Computed values

DFT-HSE06 predicts that monoclinic Sr3Sc2Bi4 in C2/m has a theoretical direct band gap of 0.99 eV, a theoretical band gap with SOC of 0.50 eV and a theoretical minimum vertical band gap in the presence of SOC of 0.92 eV.
DFT-HSE06 predicts that monoclinic C11H13NO3 in P2_1 has a theoretical direct band gap of 3.93 eV and a theoretical band gap with SOC of 3.90 eV.
r²SCAN+rVV10 gives CsCuPaTe3 in Cmcm a theoretical direct band gap of 0.76 eV and a theoretical band gap with SOC of 0.61 eV.
DFT-HSE06 predicts that Rb2LiBaBr5 in Cmc21 has a theoretical direct band gap of 5.47 eV, a theoretical band gap with SOC of 5.31 eV and a theoretical minimum vertical band gap in the presence of SOC of 5.34 eV.
r²SCAN+U predicts that triclinic Bi2MnInO6 in P1 has a theoretical direct band gap of 1.48 eV and a theoretical band gap with SOC of 1.23 eV.
DFT-HSE06 gives tetragonal Na2PuF8 in I4/mmm a theoretical direct band gap of 2.71 eV.
DFT-HSE06 predicts that cubic SrVO3 in Pm-3m has a theoretical direct band gap of 2.26 eV.
DFT-HSE06 gives Rb2Sn(OH)6 in R-3 a theoretical direct band gap of 5.63 eV, a theoretical band gap with SOC of 5.62 eV and a theoretical minimum vertical band gap in the presence of SOC of 5.62 eV.
DFT-HSE06 gives stibnite-type BiSbSe3 a theoretical direct band gap of 1.40 eV, a theoretical band gap with SOC of 0.99 eV and a theoretical minimum vertical band gap in the presence of SOC of 1.05 eV.
GW (G0W0 from r²SCAN) predicts that tetragonal GaNbO4 (gallium orthoniobate) in I-4 has a theoretical direct band gap of 7.68 eV, a spectral weight of the quasiparticle peak at the VBM of 0.76, a spectral weight of the quasiparticle peak at the CBM of 0.87, a theoretical band gap with SOC of 7.68 eV and a theoretical minimum vertical band gap in the presence of SOC of 7.68 eV.
DFT-HSE06 gives triclinic NaTiSi2O6 a theoretical direct band gap of 3.03 eV.
r²SCAN+rVV10 gives AcBrClF in R3m a theoretical direct band gap of 5.22 eV and a theoretical band gap with SOC of 4.90 eV.